Relaxed structures from a DFT study of these cases:
- hydridodimethylaluminium adsorbed on a full inhibitor layer of aniline (bound by aniline → C6H6N* + ½ H2; 4.5 per nm²) on bare TiN(100)
- the reaction [C6H5N]H* + AlHMe2 → [C6H5N]AlHMe* + CH4 (AlHMe2 = hydridodimethylaluminium) at a full inhibitor layer of aniline (bound by aniline → C6H6N* + ½ H2; 4.5 per nm²) on bare TiN(100)
- the reaction AlHMe2 → C2H6Al* + H* (by C-H scission, on the surface's metal atoms; AlHMe2 = hydridodimethylaluminium) at a full inhibitor layer of aniline (bound by aniline → C6H6N* + ½ H2; 4.5 per nm²) on bare TiN(100)
- hydridodimethylaluminium adsorbed on a full inhibitor layer of aniline (bound by aniline → C6H6N* + ½ H2; 4.5 per nm²), less one molecule per cell, on bare TiN(100)
- the reaction [C6H6N]* + AlHMe2 → Me* + [C6H6N]AlHMe* (AlHMe2 = hydridodimethylaluminium) at a full inhibitor layer of aniline (bound by aniline → C6H6N* + ½ H2; 4.5 per nm²), less one molecule per cell, on bare TiN(100)
- the reaction AlHMe2 → C2H6Al* + H* (by C-H scission, on the surface's metal atoms; AlHMe2 = hydridodimethylaluminium) at a full inhibitor layer of aniline (bound by aniline → C6H6N* + ½ H2; 4.5 per nm²), less one molecule per cell, on bare TiN(100)

They can include metastable forms and reference structures, such as a clean host or a free molecule. Learned potentials proposed many of the starting structures, and made any amorphous part.

A slab (AlC49H51N88Ti80), relaxed in r2SCAN+rVV10 with the first 80 atoms held:
269
Lattice="13.3585 0 0 0 13.3585 0 0 0 30" pbc="T T F"
N 0 0 6
N 6.679 0 6
Ti 4.676 0.668 6
Ti 11.355 0.668 6
N 2.672 1.336 6
N 9.351 1.336 6
Ti 0.668 2.004 6
Ti 7.347 2.004 6
N 5.343 2.672 6
N 12.023 2.672 6
Ti 3.34 3.34 6
Ti 10.019 3.34 6
N 1.336 4.008 6
N 8.015 4.008 6
Ti 6.011 4.676 6
Ti 12.691 4.676 6
N 4.008 5.343 6
N 10.687 5.343 6
Ti 2.004 6.011 6
Ti 8.683 6.011 6
N 0 6.679 6
N 6.679 6.679 6
Ti 4.676 7.347 6
Ti 11.355 7.347 6
N 2.672 8.015 6
N 9.351 8.015 6
Ti 0.668 8.683 6
Ti 7.347 8.683 6
N 5.343 9.351 6
N 12.023 9.351 6
Ti 3.34 10.019 6
Ti 10.019 10.019 6
N 1.336 10.687 6
N 8.015 10.687 6
Ti 6.011 11.355 6
Ti 12.691 11.355 6
N 4.008 12.023 6
N 10.687 12.023 6
Ti 2.004 12.691 6
Ti 8.683 12.691 6
Ti 0 0 8.112
Ti 6.679 0 8.112
N 4.676 0.668 8.112
N 11.355 0.668 8.112
Ti 2.672 1.336 8.112
Ti 9.351 1.336 8.112
N 0.668 2.004 8.112
N 7.347 2.004 8.112
Ti 5.343 2.672 8.112
Ti 12.023 2.672 8.112
N 3.34 3.34 8.112
N 10.019 3.34 8.112
Ti 1.336 4.008 8.112
Ti 8.015 4.008 8.112
N 6.011 4.676 8.112
N 12.691 4.676 8.112
Ti 4.008 5.343 8.112
Ti 10.687 5.343 8.112
N 2.004 6.011 8.112
N 8.683 6.011 8.112
Ti 0 6.679 8.112
Ti 6.679 6.679 8.112
N 4.676 7.347 8.112
N 11.355 7.347 8.112
Ti 2.672 8.015 8.112
Ti 9.351 8.015 8.112
N 0.668 8.683 8.112
N 7.347 8.683 8.112
Ti 5.343 9.351 8.112
Ti 12.023 9.351 8.112
N 3.34 10.019 8.112
N 10.019 10.019 8.112
Ti 1.336 10.687 8.112
Ti 8.015 10.687 8.112
N 6.011 11.355 8.112
N 12.691 11.355 8.112
Ti 4.008 12.023 8.112
Ti 10.687 12.023 8.112
N 2.004 12.691 8.112
N 8.683 12.691 8.112
Ti 11.374 0.66 10.247
N 9.359 1.333 10.236
Ti 7.357 2.01 10.218
N 5.338 2.678 10.25
N 12.023 2.679 10.249
Ti 3.304 3.338 10.23
Ti 9.991 3.36 10.217
N 8.018 4.006 10.245
Ti 6.054 4.69 10.219
Ti 12.738 4.681 10.23
N 4.005 5.337 10.244
N 10.688 5.344 10.247
Ti 1.959 5.984 10.215
Ti 8.639 6.003 10.213
N 6.674 6.684 10.249
Ti 4.697 7.326 10.209
Ti 11.372 7.328 10.209
N 2.678 8.005 10.231
N 9.354 8.01 10.233
Ti 0.668 8.68 10.207
Ti 7.347 8.676 10.214
N 5.338 9.356 10.242
N 12.009 9.354 10.232
Ti 9.981 10.04 10.224
Ti 3.318 10.055 10.222
N 1.337 10.682 10.243
Ti 6.05 11.37 10.226
Ti 12.73 11.362 10.221
N 10.683 12.026 10.25
Ti 8.642 12.687 10.223
N 0.003 0.012 10.263
N 6.679 0.011 10.262
Ti 4.69 0.644 10.254
N 2.683 1.323 10.254
Ti 0.696 2.014 10.266
N 1.338 3.999 10.265
N 13.353 6.685 10.254
N 8.013 10.682 10.254
N 4.015 12.024 10.262
Ti 1.985 12.688 10.266
Ti 9.371 1.352 12.232
Ti 5.371 2.679 12.23
Ti 12.035 2.686 12.236
Ti 3.993 5.337 12.235
Ti 10.678 5.355 12.235
Ti 2.681 8.007 12.204
Ti 9.337 8.021 12.218
Ti 5.348 9.315 12.219
Ti 11.999 9.343 12.209
Ti 10.665 12.015 12.244
Ti 2.69 1.394 12.339
N 7.358 2.039 12.284
N 10.035 3.35 12.331
N 6.008 4.685 12.332
N 2.008 6.016 12.319
N 8.694 6.024 12.308
N 4.641 7.343 12.316
N 11.31 7.348 12.31
N 0.669 8.681 12.295
N 7.345 8.667 12.294
N 3.37 9.984 12.302
N 6.012 11.345 12.331
N 12.667 11.342 12.31
Ti 4.093 11.998 12.327
N 2.001 12.652 12.344
N 8.698 12.696 12.32
N 4.716 0.68 12.359
N 11.34 0.674 12.403
N 0.669 2.03 12.381
N 3.359 3.339 12.379
N 12.678 4.687 12.355
N 10.02 10.015 12.362
Ti 13.265 13.349 12.376
Ti 6.709 0.061 12.546
Ti 8.044 4.008 12.533
Ti 6.645 6.672 12.494
Ti 13.324 6.694 12.473
Ti 8.008 10.664 12.506
Ti 1.312 10.589 12.552
Ti 1.353 4.02 12.658
H 2.634 0.929 14.121
Al 2.059 12.597 14.273
H 9.848 2.065 14.404
N 13.258 7.082 14.429
H 2.786 8.387 14.449
H 9.546 8.502 14.45
N 1.474 10.735 14.398
N 7.059 0.131 14.491
N 8.061 4.059 14.479
H 4.974 4.69 14.542
N 6.563 6.87 14.451
N 7.817 10.576 14.489
H 12.098 11.149 14.511
H 4.863 12.571 14.539
N 0.289 0.001 14.611
N 1.398 4.318 14.595
H 1.178 5.32 14.617
H 0.426 7.927 14.638
H 7.965 13.028 14.552
H 11.866 4.823 14.731
H 7.173 7.63 14.749
H 0.414 0.99 14.817
H 7.531 4.869 14.793
H 7.13 11.262 14.795
C 3.94 12.064 14.825
H 4.122 10.99 14.924
H 4.967 1.679 15.258
H 2.074 1.88 15.441
C 9.487 2.324 15.396
C 9.075 8.704 15.411
C 2.481 8.763 15.425
C 5.095 5.218 15.484
C 5.902 6.368 15.546
C 1.82 10.006 15.513
C 12.071 11.652 15.469
C 8.573 3.379 15.552
C 11.895 5.458 15.613
C 12.585 6.681 15.558
C 8.208 9.804 15.55
C 12.825 12.815 15.643
C 6.679 0.465 15.775
C 1.521 3.893 15.903
H 3.82 12.422 15.861
C 5.56 1.259 16.069
C 1.842 2.572 16.238
H 10.701 0.845 16.324
H 10.057 7.051 16.33
H 3.332 7.07 16.414
H 10.809 10.18 16.377
C 10.014 1.661 16.488
C 9.434 7.918 16.494
C 2.83 8.021 16.54
C 11.368 11.093 16.532
H 3.961 3.781 16.562
C 4.559 4.674 16.64
H 8.318 12.74 16.646
H 1.175 5.844 16.748
C 12.665 7.45 16.739
H 13.17 8.41 16.708
H 10.917 4.019 16.846
C 11.391 4.988 16.816
C 6.075 6.972 16.805
C 1.57 10.478 16.821
C 12.819 0.055 16.909
C 8.208 3.729 16.868
H 6.649 7.884 16.861
C 7.744 10.079 16.856
H 1.069 11.43 16.949
C 7.418 13.309 16.857
H 7.496 4.534 17.017
C 1.364 4.803 16.966
H 7.041 10.891 16.996
H 0 0.98 17.057
C 5.189 1.475 17.387
H 4.329 2.089 17.603
C 1.947 2.173 17.564
H 2.204 1.142 17.786
C 9.667 2.037 17.78
C 9.014 8.246 17.777
C 2.546 8.501 17.813
C 11.399 11.677 17.792
C 4.788 5.248 17.884
C 12.156 6.971 17.932
C 8.175 9.344 17.946
C 1.925 9.74 17.939
C 8.75 3.07 17.957
C 11.527 5.729 17.985
C 5.543 6.415 17.952
C 12.131 12.844 17.971
C 7.025 0.152 18.166
C 1.454 4.397 18.282
C 5.897 0.914 18.443
H 10.082 1.511 18.631
C 1.737 3.071 18.603
H 9.318 7.637 18.619
H 10.859 11.223 18.614
H 2.818 7.92 18.685
H 4.372 4.796 18.775
H 12.253 7.576 18.827
H 11.144 5.338 18.92
H 5.72 6.901 18.906
H 7.81 9.606 18.934
H 1.703 10.139 18.923
H 12.165 13.331 18.94
H 8.447 3.365 18.955
H 7.618 13.087 18.969
H 1.309 5.132 19.067
H 5.583 1.09 19.465
H 1.81 2.751 19.635

A slab (AlC44H49N87Ti80), relaxed in r2SCAN+rVV10 with the first 80 atoms held:
261
Lattice="13.3585 0 0 0 13.3585 0 0 0 27.5" pbc="T T F"
N 0 0 6
N 6.679 0 6
Ti 4.676 0.668 6
Ti 11.355 0.668 6
N 2.672 1.336 6
N 9.351 1.336 6
Ti 0.668 2.004 6
Ti 7.347 2.004 6
N 5.343 2.672 6
N 12.023 2.672 6
Ti 3.34 3.34 6
Ti 10.019 3.34 6
N 1.336 4.008 6
N 8.015 4.008 6
Ti 6.011 4.676 6
Ti 12.691 4.676 6
N 4.008 5.343 6
N 10.687 5.343 6
Ti 2.004 6.011 6
Ti 8.683 6.011 6
N 0 6.679 6
N 6.679 6.679 6
Ti 4.676 7.347 6
Ti 11.355 7.347 6
N 2.672 8.015 6
N 9.351 8.015 6
Ti 0.668 8.683 6
Ti 7.347 8.683 6
N 5.343 9.351 6
N 12.023 9.351 6
Ti 3.34 10.019 6
Ti 10.019 10.019 6
N 1.336 10.687 6
N 8.015 10.687 6
Ti 6.011 11.355 6
Ti 12.691 11.355 6
N 4.008 12.023 6
N 10.687 12.023 6
Ti 2.004 12.691 6
Ti 8.683 12.691 6
Ti 0 0 8.112
Ti 6.679 0 8.112
N 4.676 0.668 8.112
N 11.355 0.668 8.112
Ti 2.672 1.336 8.112
Ti 9.351 1.336 8.112
N 0.668 2.004 8.112
N 7.347 2.004 8.112
Ti 5.343 2.672 8.112
Ti 12.023 2.672 8.112
N 3.34 3.34 8.112
N 10.019 3.34 8.112
Ti 1.336 4.008 8.112
Ti 8.015 4.008 8.112
N 6.011 4.676 8.112
N 12.691 4.676 8.112
Ti 4.008 5.343 8.112
Ti 10.687 5.343 8.112
N 2.004 6.011 8.112
N 8.683 6.011 8.112
Ti 0 6.679 8.112
Ti 6.679 6.679 8.112
N 4.676 7.347 8.112
N 11.355 7.347 8.112
Ti 2.672 8.015 8.112
Ti 9.351 8.015 8.112
N 0.668 8.683 8.112
N 7.347 8.683 8.112
Ti 5.343 9.351 8.112
Ti 12.023 9.351 8.112
N 3.34 10.019 8.112
N 10.019 10.019 8.112
Ti 1.336 10.687 8.112
Ti 8.015 10.687 8.112
N 6.011 11.355 8.112
N 12.691 11.355 8.112
Ti 4.008 12.023 8.112
Ti 10.687 12.023 8.112
N 2.004 12.691 8.112
N 8.683 12.691 8.112
N 0 0.004 10.234
Ti 4.689 0.656 10.222
Ti 11.349 0.65 10.228
N 2.676 1.33 10.237
N 9.353 1.331 10.238
Ti 0.687 2.038 10.212
Ti 7.356 1.999 10.233
N 5.342 2.677 10.238
N 12.018 2.677 10.239
Ti 3.318 3.347 10.223
Ti 9.991 3.355 10.219
Ti 6.056 4.688 10.227
Ti 12.725 4.693 10.221
N 4.008 5.343 10.246
N 10.686 5.349 10.247
Ti 1.961 6.001 10.222
Ti 8.642 5.999 10.221
Ti 4.7 7.332 10.219
Ti 11.385 7.351 10.235
N 2.673 8.007 10.237
N 9.358 8.011 10.239
Ti 0.655 8.686 10.244
Ti 7.348 8.679 10.228
N 5.338 9.357 10.24
Ti 3.311 10.029 10.22
Ti 10.013 10.041 10.246
Ti 12.713 11.32 10.231
Ti 6.045 11.371 10.235
N 4.011 12.02 10.242
Ti 1.992 12.677 10.221
Ti 8.654 12.678 10.23
N 6.678 0.006 10.258
N 1.339 4.011 10.252
N 8.017 3.999 10.256
N 6.678 6.685 10.256
N 13.356 6.688 10.262
N 12.014 9.348 10.254
N 1.336 10.68 10.256
N 8.019 10.68 10.256
N 10.689 12.021 10.252
Ti 0.002 0.001 12.213
Ti 9.357 1.339 12.228
Ti 5.352 2.661 12.217
Ti 12.035 2.663 12.219
Ti 4.002 5.349 12.238
Ti 10.676 5.344 12.237
Ti 2.661 8.022 12.222
Ti 9.337 8.012 12.218
Ti 5.35 9.341 12.222
Ti 3.993 12.028 12.239
N 4.645 0.67 12.322
Ti 2.652 1.344 12.256
N 0.661 1.997 12.324
N 7.351 2.003 12.333
N 3.368 3.338 12.328
N 10.038 3.331 12.345
N 6.007 4.676 12.325
N 12.682 4.675 12.327
N 2.02 6.011 12.335
N 8.692 6.013 12.334
N 4.647 7.348 12.327
N 11.325 7.336 12.34
N 0.679 8.684 12.347
N 7.348 8.679 12.331
Ti 12.029 9.351 12.338
N 3.356 10.012 12.333
N 10.023 10.014 12.346
N 6.001 11.357 12.343
N 12.7 11.364 12.323
Ti 10.697 12.039 12.29
N 1.999 12.702 12.338
N 8.692 12.701 12.328
N 11.363 0.683 12.361
Ti 1.369 3.997 12.508
Ti 8.042 3.992 12.538
Ti 6.652 6.672 12.496
Ti 13.334 6.65 12.521
Ti 1.36 10.692 12.524
Ti 8.036 10.681 12.458
Ti 6.649 13.347 12.51
H 3.102 1.827 14.351
H 4.973 4.67 14.437
H 2.824 8.466 14.39
H 9.588 8.564 14.419
H 11.985 9.286 14.375
H 11.795 12.284 14.356
N 6.532 0.182 14.484
N 1.37 3.882 14.476
N 8.025 4.034 14.503
H 11.573 4.669 14.528
N 13.307 6.737 14.49
N 6.566 6.833 14.494
N 8.009 10.737 14.499
N 1.429 10.785 14.508
H 9.98 12.193 14.471
H 5.249 11.191 14.634
H 9.315 1.66 14.664
H 7.029 1.024 14.768
H 7.647 4.948 14.758
H 0.569 7.486 14.795
H 7.132 7.611 14.825
H 7.522 11.577 14.805
H 0.917 4.689 14.899
H 1.092 11.675 14.869
C 10.938 11.981 14.971
C 2.311 1.728 15.101
C 1.474 2.838 15.354
C 5.008 5.183 15.394
C 2.461 8.749 15.375
C 9.288 8.882 15.415
C 11.706 5.182 15.478
C 5.829 6.321 15.536
C 1.784 9.971 15.549
C 8.412 10.008 15.548
C 5.198 11.79 15.537
C 8.914 2.045 15.602
C 8.243 3.284 15.627
C 12.61 6.26 15.568
Al 11.209 10.126 15.587
C 5.829 13.052 15.562
H 10.972 12.674 15.815
H 3.043 13.185 15.771
C 2.364 0.646 15.975
H 3.756 3.731 16.344
H 3.288 6.993 16.256
H 10.071 7.08 16.308
C 2.792 7.934 16.445
H 10.444 3.811 16.52
C 4.361 4.62 16.487
C 9.495 7.98 16.486
C 0.747 2.831 16.564
C 11.088 4.672 16.612
H 9.644 0.369 16.711
H 4.217 10.256 16.655
C 4.634 11.254 16.687
C 5.777 0.423 16.768
C 9.143 1.326 16.768
H 6.224 1.411 16.802
H 0.131 3.689 16.805
C 12.822 6.815 16.849
C 5.921 6.887 16.825
C 7.828 3.757 16.893
H 7.324 4.714 16.95
H 0.151 7.646 16.942
C 1.501 10.341 16.878
C 8.017 10.319 16.884
H 6.52 7.78 16.957
H 1.005 11.288 17.043
C 1.598 0.642 17.134
H 7.427 11.214 17.052
C 0.807 1.753 17.426
C 11.704 10.14 17.48
C 2.488 8.319 17.746
C 9.005 8.266 17.738
H 12.35 10.998 17.68
C 4.5 5.169 17.756
H 1.672 13.176 17.831
C 11.317 5.228 17.865
C 5.285 6.311 17.91
H 12.173 9.252 17.895
C 1.843 9.537 17.949
C 8.29 9.463 17.925
C 4.624 11.973 17.876
C 5.186 13.248 17.899
C 8.734 1.815 18.002
C 8.076 3.042 18.049
C 12.19 6.309 17.969
H 10.776 10.316 18.035
H 0.23 1.781 18.344
H 4.002 4.717 18.605
H 9.186 7.589 18.563
H 2.744 7.675 18.577
H 10.828 4.815 18.74
H 5.167 0.477 18.811
H 4.178 11.546 18.766
H 8.919 1.245 18.904
H 5.394 6.768 18.888
H 12.385 6.764 18.935
H 7.93 9.72 18.915
H 7.746 3.449 18.999
H 1.595 9.862 18.954

A slab (AlC44H49N87Ti80), relaxed in r2SCAN+rVV10 with the first 80 atoms held:
261
Lattice="13.3585 0 0 0 13.3585 0 0 0 27.5" pbc="T T F"
N 0 0 6
N 6.679 0 6
Ti 4.676 0.668 6
Ti 11.355 0.668 6
N 2.672 1.336 6
N 9.351 1.336 6
Ti 0.668 2.004 6
Ti 7.347 2.004 6
N 5.343 2.672 6
N 12.023 2.672 6
Ti 3.34 3.34 6
Ti 10.019 3.34 6
N 1.336 4.008 6
N 8.015 4.008 6
Ti 6.011 4.676 6
Ti 12.691 4.676 6
N 4.008 5.343 6
N 10.687 5.343 6
Ti 2.004 6.011 6
Ti 8.683 6.011 6
N 0 6.679 6
N 6.679 6.679 6
Ti 4.676 7.347 6
Ti 11.355 7.347 6
N 2.672 8.015 6
N 9.351 8.015 6
Ti 0.668 8.683 6
Ti 7.347 8.683 6
N 5.343 9.351 6
N 12.023 9.351 6
Ti 3.34 10.019 6
Ti 10.019 10.019 6
N 1.336 10.687 6
N 8.015 10.687 6
Ti 6.011 11.355 6
Ti 12.691 11.355 6
N 4.008 12.023 6
N 10.687 12.023 6
Ti 2.004 12.691 6
Ti 8.683 12.691 6
Ti 0 0 8.112
Ti 6.679 0 8.112
N 4.676 0.668 8.112
N 11.355 0.668 8.112
Ti 2.672 1.336 8.112
Ti 9.351 1.336 8.112
N 0.668 2.004 8.112
N 7.347 2.004 8.112
Ti 5.343 2.672 8.112
Ti 12.023 2.672 8.112
N 3.34 3.34 8.112
N 10.019 3.34 8.112
Ti 1.336 4.008 8.112
Ti 8.015 4.008 8.112
N 6.011 4.676 8.112
N 12.691 4.676 8.112
Ti 4.008 5.343 8.112
Ti 10.687 5.343 8.112
N 2.004 6.011 8.112
N 8.683 6.011 8.112
Ti 0 6.679 8.112
Ti 6.679 6.679 8.112
N 4.676 7.347 8.112
N 11.355 7.347 8.112
Ti 2.672 8.015 8.112
Ti 9.351 8.015 8.112
N 0.668 8.683 8.112
N 7.347 8.683 8.112
Ti 5.343 9.351 8.112
Ti 12.023 9.351 8.112
N 3.34 10.019 8.112
N 10.019 10.019 8.112
Ti 1.336 10.687 8.112
Ti 8.015 10.687 8.112
N 6.011 11.355 8.112
N 12.691 11.355 8.112
Ti 4.008 12.023 8.112
Ti 10.687 12.023 8.112
N 2.004 12.691 8.112
N 8.683 12.691 8.112
N 0 0.003 10.236
Ti 11.35 0.65 10.226
Ti 4.689 0.654 10.223
N 2.677 1.331 10.238
N 9.354 1.329 10.238
Ti 0.687 2.036 10.213
Ti 7.356 1.999 10.23
N 5.341 2.677 10.24
N 12.018 2.678 10.24
Ti 3.316 3.345 10.226
Ti 9.99 3.356 10.219
Ti 6.054 4.689 10.226
Ti 12.727 4.696 10.221
N 4.008 5.344 10.249
N 10.685 5.349 10.247
Ti 1.964 6.002 10.225
Ti 8.64 6.001 10.219
Ti 4.702 7.335 10.22
Ti 11.381 7.35 10.229
N 2.675 8.01 10.241
N 9.355 8.01 10.243
Ti 0.656 8.677 10.243
Ti 7.348 8.687 10.231
N 12.014 9.346 10.224
N 5.339 9.359 10.243
Ti 3.318 10.032 10.241
Ti 10.01 10.04 10.232
Ti 12.706 11.32 10.23
Ti 6.046 11.372 10.234
N 10.69 12.021 10.248
Ti 1.995 12.681 10.237
Ti 8.658 12.672 10.23
N 6.681 0.006 10.256
N 1.339 4.011 10.253
N 8.016 4.001 10.254
N 6.678 6.687 10.257
N 13.356 6.684 10.261
N 1.335 10.68 10.263
N 8.019 10.681 10.255
N 4.012 12.02 10.251
Ti 13.355 0.009 12.219
Ti 9.36 1.339 12.225
Ti 5.352 2.663 12.218
Ti 12.035 2.667 12.218
Ti 10.675 5.347 12.235
Ti 4.004 5.351 12.241
Ti 2.67 8.029 12.224
Ti 9.335 8.019 12.231
Ti 5.349 9.346 12.231
N 4.65 0.67 12.325
N 11.365 0.685 12.348
Ti 2.65 1.337 12.259
N 0.66 1.994 12.327
N 7.354 2.003 12.322
N 3.367 3.338 12.33
N 10.037 3.333 12.344
N 6.006 4.676 12.325
N 12.681 4.675 12.33
N 2.02 6.013 12.337
N 8.69 6.016 12.331
N 11.325 7.334 12.33
N 4.648 7.351 12.327
N 0.673 8.675 12.343
N 7.351 8.688 12.332
Ti 12.025 9.332 12.301
N 10.027 10.009 12.313
N 6.011 11.362 12.339
N 12.693 11.36 12.316
Ti 3.991 12.025 12.252
Ti 10.721 12.025 12.299
N 8.698 12.698 12.322
N 3.346 10.02 12.385
Ti 1.326 10.703 12.419
N 1.999 12.698 12.374
Ti 1.368 3.994 12.508
Ti 8.039 3.994 12.532
Ti 6.651 6.672 12.501
Ti 13.334 6.651 12.533
Ti 8.054 10.685 12.535
Ti 6.661 13.353 12.505
H 11.984 9.341 14.173
H 3.139 1.853 14.336
H 10.273 12.525 14.311
H 2.214 8.53 14.419
H 9.617 8.451 14.424
N 6.606 0.223 14.473
N 1.36 3.872 14.476
N 8.001 4.027 14.495
H 4.88 4.723 14.459
N 13.281 6.721 14.504
N 6.561 6.826 14.483
N 8.14 10.714 14.499
H 9.487 1.777 14.624
H 11.536 4.652 14.572
H 5.354 11.228 14.595
H 7.097 1.071 14.746
N 0.961 10.893 14.658
H 7.563 4.911 14.758
H 0.508 7.495 14.807
H 7.195 7.552 14.817
H 7.761 11.598 14.833
H 1.164 11.881 14.832
H 0.877 4.664 14.893
C 11.163 12.288 14.919
H 11.698 13.238 15.04
C 2.402 1.773 15.139
Al 12.372 10.676 15.068
C 1.536 2.864 15.381
C 4.938 5.254 15.407
C 9.173 8.691 15.389
C 2.223 8.91 15.435
C 11.726 5.135 15.528
C 5.806 6.359 15.531
C 5.341 11.789 15.523
C 9.051 2.106 15.568
C 8.285 3.289 15.61
C 12.634 6.21 15.603
C 8.48 9.907 15.554
C 5.973 13.047 15.569
C 1.655 10.159 15.679
H 10.666 12.086 15.875
H 3.273 13.314 15.878
C 2.566 0.755 16.074
H 3.163 7.155 16.231
H 9.994 6.931 16.285
H 3.637 3.866 16.385
C 4.275 4.731 16.511
C 9.457 7.855 16.459
C 2.749 8.13 16.457
C 0.877 2.892 16.63
H 10.488 3.764 16.595
H 4.405 10.215 16.614
H 9.971 0.514 16.654
C 9.365 1.407 16.725
C 11.147 4.613 16.677
C 4.829 11.209 16.672
C 5.992 0.367 16.804
C 5.94 6.932 16.815
H 6.442 1.352 16.855
H 0.232 3.732 16.858
C 7.845 3.718 16.884
C 12.909 6.73 16.886
H 6.589 7.792 16.936
C 8.145 10.268 16.879
H 7.26 4.628 16.952
H 0.256 7.546 16.971
C 12.073 10.231 16.963
C 1.678 10.629 16.994
H 11.001 10.047 17.08
H 7.637 11.212 17.05
H 1.239 11.594 17.207
C 1.882 0.794 17.283
H 12.595 9.382 17.399
C 1.046 1.877 17.552
H 12.302 11.107 17.584
C 9.078 8.212 17.747
C 4.446 5.29 17.772
C 2.712 8.593 17.766
C 11.419 5.15 17.929
C 5.286 6.395 17.909
C 8.437 9.434 17.945
C 4.883 11.877 17.891
C 5.455 13.146 17.941
H 2.048 0.026 18.026
C 8.933 1.855 17.968
C 8.169 3.019 18.032
C 12.309 6.217 18.021
C 2.175 9.849 18.025
H 0.528 1.939 18.504
H 3.938 4.867 18.63
H 9.303 7.557 18.58
H 3.095 7.976 18.568
H 10.953 4.731 18.812
H 4.486 11.413 18.785
H 5.49 0.334 18.877
H 9.183 1.304 18.865
H 5.435 6.849 18.883
H 8.159 9.746 18.946
H 7.82 3.391 18.989
H 12.543 6.656 18.985
H 2.139 10.227 19.041
